Computed values

A neutral In vacancy in hexagonal nickel indium bismuth antimonide Ni<sub>6</sub>In<sub>2</sub>BiSb (P-6m2, #187) (30-atom cell, from the pure elements) was studied in GGA-PBEsol (remark: doubtful), where its E<sub>f</sub> equals 2.99 eV. Neutral C at an interstitial site in tetragonal Rh-Pt-Ga compound Rh<sub>4</sub>PtGa<sub>5</sub> (P4/mmm, #123) (40-atom cell, from the pure elements) was studied in r2SCAN+SOC (remark: doubtful: it includes the strain energy of another functional's geometry), where its E<sub>f</sub> equals 3.06 eV. A neutral P vacancy (site 3 of 3) in Ca2Cu6P5 (I4/mmm) (26-atom cell, from the pure elements) was studied in PET-MAD-S 1.6 (machine-learned potential), where its E<sub>f</sub> equals 1.52 eV. A neutral Sn vacancy in Ca5Au2Sn (Fmmm) (32-atom cell, from the pure elements) was studied in HSE06 (remark: doubtful: it includes the strain energy of another functional's geometry), where its E<sub>f</sub> equals 2.26 eV. Within GGA-PBEsol, a neutral C vacancy (site 3 of 4) in Ta7VC8 (P-1) (32-atom cell, from the pure elements) is found to have an E<sub>f</sub> of 0.51 eV. Within vdW-DF, a neutral Se vacancy (2-fold site) in Al5As3Se3 (Pm) (33-atom cell, from the pure elements) (remark: doubtful: it includes the strain energy of another functional's geometry) is found to have an E<sub>f</sub> of 1.95 eV. Within HSE06, a neutral Mg vacancy (11-fold site) in hexagonal Ba-Mg-Ag compound BaMg<sub>6</sub>Ag<sub>4</sub> (P-6m2, #187) (33-atom cell, from the pure elements) (remark: doubtful: it includes the strain energy of another functional's geometry) is found to have an E<sub>f</sub> of 1.16 eV. Within optPBE-vdW, a neutral Ga vacancy (4-fold site) in rhombohedral Ga<sub>2</sub>B<sub>5</sub>P<sub>6</sub>Sb (R3m, #160) (42-atom cell, from the pure elements) (remark: doubtful: it includes the strain energy of another functional's geometry) is found to have an E<sub>f</sub> of 1.20 eV. Within GAM, a neutral As vacancy (site 2 of 4) in In6PAs4Sb (P3m1) (36-atom cell, from the pure elements) (remark: doubtful: it includes the strain energy of another functional's geometry) is found to have an E<sub>f</sub> of 1.73 eV. Within GGA-PBEsol, a neutral vanadium vacancy (8-fold site) in tetragonal V-Pd compound V<sub>3</sub>Pd<sub>2</sub> (I4/mmm, #139) (25-atom cell, V-rich) is found to have an E<sub>f</sub> of 2.65 eV. A neutral La interstitial in tetragonal Mg-La-Ag compound Mg<sub>3</sub>La<sub>4</sub>Ag (P4/mmm, #123) (32-atom cell, from the pure elements) was studied in LDA (remark: doubtful: it includes the strain energy of another functional's geometry), where its E<sub>f</sub> equals 1.93 eV. A neutral C interstitial in ZrV3Mo2N6 (P3m1) (48-atom cell, from the pure elements) was studied in GGA-PBEsol, where its E<sub>f</sub> equals 4.60 eV. Within GGA-PBEsol, a neutral Te vacancy (site 5 of 5) in monoclinic Sn<sub>2</sub>Ge<sub>4</sub>SeTe<sub>5</sub> (Pm, #6) (48-atom cell, from the pure elements) (remark: doubtful) is found to have an E<sub>f</sub> of 1.42 eV. Within HSE06, neutral As on the Sb site (site 3 of 4) in monoclinic InGa<sub>4</sub>AsSb<sub>4</sub> (Cm, #8) (30-atom cell, from the pure elements) (remark: doubtful: it includes the strain energy of another functional's geometry) is found to have an E<sub>f</sub> of -0.28 eV. A neutral Ga-on-Zn antisite (next to 4 Mg and 8 Pd) in MgPd4Zn2Ga (P4/mmm) (32-atom cell, from the pure elements) was studied in r2SCAN+rVV10, where its E<sub>f</sub> equals -0.08 eV. Within GGA-PBEsol, neutral Sc on the Co site in tetragonal Sc-Co-Au compound Sc<sub>3</sub>CoAu<sub>2</sub> (P4/mmm, #123) (24-atom cell, from the pure elements) is found to have an E<sub>f</sub> of 1.58 eV. Within PET-OMat-S (machine-learned potential), a neutral Y vacancy (12-fold site) in hexagonal Y-Ga-Al compound Y<sub>6</sub>Ga<sub>2</sub>Al (P-62m, #189) (27-atom cell, from the pure elements) is found to have an E<sub>f</sub> of 1.23 eV. Within SevenNet-0 (machine-learned potential), a neutral Pb vacancy (site 1 of 4) in Pb7SeTe6 (P-1) (28-atom cell, from the pure elements) is found to have an E<sub>f</sub> of 0.97 eV. A neutral Al-on-In antisite in InAl2BN4 (P-42m) (32-atom cell, from the pure elements) was studied in MS2 (remark: doubtful: it includes the strain energy of another functional's geometry), where its E<sub>f</sub> equals -3.98 eV. A neutral Te vacancy in Pb3SnSe3Te (Amm2) (32-atom cell, from the pure elements) was studied in mBEEF (remark: doubtful: it includes the strain energy of another functional's geometry), where its E<sub>f</sub> equals 2.14 eV. Within vdW-DF3-opt2, a neutral Ag vacancy (site 3 of 3) in tetragonal Sr-Ag-Zn-Sn compound Sr<sub>2</sub>Ag<sub>4</sub>ZnSn<sub>3</sub> (P-4m2, #115) (30-atom cell, from the pure elements) (remark: doubtful: it includes the strain energy of another functional's geometry) is found to have an E<sub>f</sub> of 0.41 eV. Within LDA, a neutral Ag-on-Mg antisite (next to 7 Ag, 6 Mg and 1 Sn) in Mg4Ag3Sn (R-3m) (32-atom cell, from the pure elements) (remark: doubtful: it includes the strain energy of another functional's geometry) is found to have an E<sub>f</sub> of 0.44 eV. A neutral Sn vacancy (site 1 of 3) in triclinic lead tin mercury sulfide Pb<sub>2</sub>Sn<sub>3</sub>HgS<sub>6</sub> (P1, #1) (36-atom cell, from the pure elements) was studied in GGA-PBEsol, where its E<sub>f</sub> equals 0.66 eV. A neutral Co vacancy in hexagonal Ru-Ir-Co compound RuIr<sub>3</sub>Co<sub>3</sub> (P6<sub>3</sub>/m, #176) (28-atom cell, from the pure elements) was studied in HSE06 (remark: doubtful: it includes the strain energy of another functional's geometry), where its E<sub>f</sub> equals 1.20 eV.